Calculated properties

At the HSE06 on r2SCAN geometries level, a Ga atom (neighbours O at 1.81, 1.84, 1.84 and 1.91 Å; nearest metal In at 2.93 Å; 2.99 Å from the defect) at interstitial H (charge 0; as H on metal; nearest metals Zn at 1.8 Å, Zn at 2.7 Å, Ga at 3.0 Å, Ga at 3.3 Å and Ga at 3.3 Å) in amorphous InGaZnO4 (a-InGaZnO4) (remark: a learned potential made the glass; this form is never the stable one in HSE06) shows a net s spin on the atom (in its PAW sphere) of -0.001 electrons, a net p spin on the atom (in its PAW sphere) of -0.002 electrons and a net d spin on the atom (in its PAW sphere) of 0.000 electrons. At the r²SCAN level, an In atom (neighbours O at 2.12, 2.22, 2.23, 2.26, 2.31 and 2.31 Å; nearest metal Zn at 3.17 Å; 4.57 Å from the defect) at an O vacancy (charge +1; the missing O was bonded to 3 In and 1 Ga; nearest metals In at 1.9 Å, In at 2.0 Å, Ga at 2.4 Å, In at 2.8 Å and Zn at 3.3 Å) in amorphous In-Ga-Zn oxide (In:Ga:Zn = 2:1:1) (remark: a learned potential made the glass; it may ionize in a larger cell; this form is never the stable one in HSE06) shows a net s spin on the atom (in its PAW sphere) of 0.005 electrons, a net p spin on the atom (in its PAW sphere) of 0.002 electrons and a net d spin on the atom (in its PAW sphere) of 0.001 electrons. At the r²SCAN level, a Ga atom (neighbours O at 1.82, 1.84 and 1.91 Å; H at 1.62 Å; nearest metal Zn at 3.03 Å; 1.62 Å from the defect) at an O vacancy holding one H (charge 0; as H on metal; the missing O was bonded to 3 Ga; nearest metals Ga at 1.7 Å, Ga at 2.2 Å, Ga at 2.3 Å, Zn at 3.2 Å and Ga at 3.5 Å) in a-Ga-Zn-O (cation ratio Ga:Zn = 5:1) (remark: a learned potential made the glass; this form is never the stable one in HSE06) shows a net s spin on the atom (in its PAW sphere) of 0.041 electrons, a net p spin on the atom (in its PAW sphere) of 0.044 electrons and a net d spin on the atom (in its PAW sphere) of 0.005 electrons. According to HSE06 on r2SCAN geometries, an In atom (neighbours O at 2.03, 2.13, 2.23 and 2.26 Å; nearest metal Zn at 2.82 Å; 2.15 Å from the defect) with the most spin in its sphere at an O vacancy (charge +1; the missing O was bonded to 1 In, 1 Ga and 1 Zn; nearest metals In at 2.1 Å, Ga at 2.2 Å, Zn at 2.4 Å, Zn at 3.2 Å and Ga at 3.2 Å) in amorphous oxide with a metal composition of In:Ga:Zn = 1:3:6 (remark: a learned potential made the glass; it may ionize in a larger cell; this form is never the stable one in HSE06) has a net s spin on the atom (in its PAW sphere) of 0.173 electrons, a net p spin on the atom (in its PAW sphere) of 0.086 electrons and a net d spin on the atom (in its PAW sphere) of 0.004 electrons. According to HSE06 on r2SCAN geometries, an In atom (neighbours O at 2.09, 2.15, 2.20, 2.25, 2.33 and 2.35 Å; nearest metal Zn at 3.20 Å; 3.96 Å from the defect) at interstitial H (charge 0; as H on metal; nearest metals Zn at 1.8 Å, Zn at 2.0 Å, In at 2.2 Å, Zn at 3.1 Å and Zn at 3.1 Å) in amorphous In-Zn oxide (In:Zn = 1:2) (remark: a learned potential made the glass; the structure isn't a minimum in HSE06; this form is never the stable one in HSE06) has a net s spin on the atom (in its PAW sphere) of -0.002 electrons, a net p spin on the atom (in its PAW sphere) of -0.001 electrons and a net d spin on the atom (in its PAW sphere) of 0.001 electrons. At the HSE06 on r2SCAN geometries level, an H atom (neighbours Ga at 1.64 Å (which has 4 O), Zn at 2.02 Å (3 O); nearest O at 2.68 and 2.77 Å) at an O vacancy holding one H (charge 0; as H on metal; the missing O was bonded to 2 Ga and 1 Zn; nearest metals Ga at 1.7 Å, Zn at 2.0 Å, Ga at 2.8 Å, Ga at 3.3 Å and Ga at 3.3 Å) in amorphous oxide with a metal composition of In:Ga:Zn = 1:3:2 (remark: a learned potential made the glass; it may ionize in a larger cell; this form is never the stable one in HSE06) shows a net s spin on the atom (in its PAW sphere) of 0.001 electrons. At the HSE06 on r2SCAN geometries level, an In atom (neighbours O at 2.08, 2.09, 2.12, 2.19 and 2.33 Å; nearest metal Ga at 3.15 Å; 2.22 Å from the defect) at an O vacancy (charge +1; the missing O was bonded to 4 In; nearest metals In at 1.9 Å, In at 2.2 Å, In at 2.3 Å, In at 2.4 Å and Ga at 3.4 Å) in amorphous oxide with a metal composition of In:Ga:Zn = 3:1:2 (remark: a learned potential made the glass; it may ionize in a larger cell) shows a net s spin on the atom (in its PAW sphere) of 0.004 electrons, a net p spin on the atom (in its PAW sphere) of 0.001 electrons and a net d spin on the atom (in its PAW sphere) of 0.002 electrons. According to HSE06 on r2SCAN geometries, an O atom (neighbours Ga at 1.84 Å (which has 3 O), Ga at 1.88 Å (4 O), Zn at 1.97 Å (4 O); 2.86 Å from the defect) at an O vacancy holding one H (charge 0; as H on metal; the missing O was bonded to 3 Ga; nearest metals Ga at 1.7 Å, Ga at 1.9 Å, Ga at 2.2 Å, Zn at 3.1 Å and Ga at 3.1 Å) in a-Ga-Zn-O (cation ratio Ga:Zn = 2:1) (remark: a learned potential made the glass; this form is never the stable one in HSE06) has a net s spin on the atom (in its PAW sphere) of 0.007 electrons and a net p spin on the atom (in its PAW sphere) of 0.065 electrons. At the r²SCAN level, an O atom (neighbours Zn at 1.98 Å (which has 4 O), Zn at 2.01 Å (4 O), Zn at 2.12 Å (4 O), In at 2.25 Å (5 O); 2.31 Å from the defect) at interstitial H (charge 0; as H on metal; nearest metals Zn at 1.8 Å, Zn at 2.4 Å, Zn at 2.4 Å, Zn at 2.7 Å and Zn at 3.1 Å) in amorphous oxide with a metal composition of In:Ga:Zn = 1:1:2 (remark: a learned potential made the glass; this form is never the stable one in HSE06) shows a net s spin on the atom (in its PAW sphere) of 0.006 electrons and a net p spin on the atom (in its PAW sphere) of 0.127 electrons. At the r²SCAN level, a Ga atom (neighbours O at 1.81, 1.82 and 1.84 Å; nearest metal Ga at 2.74 Å; 2.36 Å from the defect) with the most spin in its sphere at an O vacancy (charge +1; the missing O was bonded to 3 Ga; nearest metals Ga at 1.8 Å, Ga at 2.2 Å, Ga at 2.4 Å, Ga at 3.4 Å and Ga at 3.5 Å) in a-In-Ga-O (cation ratio In:Ga = 1:5) (remark: a learned potential made the glass; this form is never the stable one in HSE06) shows a net s spin on the atom (in its PAW sphere) of 0.059 electrons, a net p spin on the atom (in its PAW sphere) of 0.102 electrons and a net d spin on the atom (in its PAW sphere) of 0.012 electrons. According to r²SCAN, an In atom (neighbours O at 2.10, 2.17, 2.24, 2.24, 2.25 and 2.40 Å; nearest metal Ga at 3.06 Å; 4.6 Å from the defect) at an O vacancy (charge +1; the missing O was bonded to 3 In and 1 Ga; nearest metals Ga at 1.8 Å, In at 2.3 Å, In at 2.6 Å, In at 2.7 Å and In at 3.7 Å) in amorphous oxide with a metal composition of In:Ga:Zn = 3:2:1 (remark: a learned potential made the glass; this form is never the stable one in HSE06) has a net s spin on the atom (in its PAW sphere) of 0.003 electrons, a net p spin on the atom (in its PAW sphere) of 0.001 electrons and a net d spin on the atom (in its PAW sphere) of 0.000 electrons. According to HSE06 on r2SCAN geometries, an O atom (neighbours Zn at 1.92 Å (which has 5 O), In at 2.01 Å (4 O), In at 2.02 Å (5 O); 3.02 Å from the defect) at an O vacancy (charge +1; the missing O was bonded to 2 In and 1 Zn; nearest metals In at 2.0 Å, In at 2.1 Å, Zn at 2.3 Å, Zn at 2.9 Å and Ga at 3.6 Å) in amorphous oxide with a metal composition of In:Ga:Zn = 2:1:2 (remark: a learned potential made the glass; it may ionize in a larger cell; this form is never the stable one in HSE06) has a net s spin on the atom (in its PAW sphere) of 0.005 electrons and a net p spin on the atom (in its PAW sphere) of 0.034 electrons.